Calculations on substitutional Zr on the Hf site complexed with substitutional S on the O site in monoclinic hafnium dioxide (space group P2₁/c, No. 14) (charge -1, spin 1/2, on the O site with 3 Hf at a mean 2.08 Å, about C1 symmetry, nucleus: Hf with 6 O at 2.04 to 2.34 Å and 1 S at 2.37 Å, 4.47 Å from the atom with the most spin) with PBEsol on HSE06 geometries (remark: hardly checked against measurements for such a metal; the isotropic part lacks core polarization) yield an isotropic ¹⁷⁷Hf hyperfine coupling a of 7.09 MHz and an axial ¹⁷⁷Hf hyperfine coupling b (A∥ = a + 2b) of 0.42 MHz.